Formula & Symmetry & Case & Theory & Remark & Result \\
\hline
In8Si3GeO4 & C2 & - & PBEsol & - & energy of mixing from In2GeO and In2SiO in the I-42d structure 0.447 meV/atom \\
PdCs2S2 & Immm & P substituting for S (PS), sublattice concentration 1/14 & PBEsol & - & substitution energy 1.63 eV \\
Pd2CaPAs & I4mm & - & r2SCAN & - & energy of formation -0.86 eV per atom \\
Ti3InN & C2/m & - & OFR2 & doubtful: it includes the strain energy of another functional's geometry & energy of formation -0.96 eV per atom \\
BaCu2InS4 & I-42m & Ga substituting for In, 1 in 4 & rev-vdW-DF2 & - & density of states within about 0.4 eV of the Fermi level 0.365 states/eV per atom \\
RhAg2Zn5 & I4/mmm & (100) surface, 5.9 Å film & r2SCAN & - & surface energy 1.25 J/m² \\
RuMoHf2(110) surface & P4/mmm & 6.8-Å-thick slab & r2SCAN+SOC & - & work function 4.37 eV \\
RhV3Hf2 & R-3m & - & HISS & - & density of states within about 0.4 eV of the Fermi level 0.399 states/eV per atom \\
SnIn2Mg3O8 & Cm & neutral O-site vacancy (VO) (site 5 of 8), relative to the pure elements, supercell of 28 atoms & r2SCAN+D3(BJ)-ATM & - & defect formation energy 4.88 eV \\
SrH4N2(110) surface & I41/amd & 9.6-Å-thick slab & HSE06 & - & distance between the film's outermost nuclei 9.531 Å; shortest distance between two atoms 1.018 Å \\
ZrSi2 & C2/c & - & HSE06 & - & density of states within about 0.4 eV of the Fermi level 0.210 states/eV per atom \\
AlAu8 & C2/m & neutral C at an interstitial site (C(i)), supercell size: 27 atoms & PBEsol & - & density of states within about 0.4 eV of the Fermi level 0.314 states/eV per atom \\
8H-SiC & - & Cl substituting for C (ClC) (site 3 of 4), 12.5% Cl doping & GFN1-xTB (tight binding) & - & calculated gap between filled and empty levels 0.000 eV \\
Pt5Cr(101) surface & P4/mmm & 10.6-Å-thick slab & r2SCAN+rVV10 & - & net moment 0.51 μB per atom \\
Mg2STe & R3m & neutral Te-site vacancy (VTe), relative to the pure elements, supercell of 64 atoms & PBEsol & - & defect formation energy 2.56 eV \\
Cd2Mg2SeTe3 & C2 & - & r2SCAN & - & lattice constant a 9.040 Å; lattice constant b 12.79 Å; lattice constant c 9.032 Å \\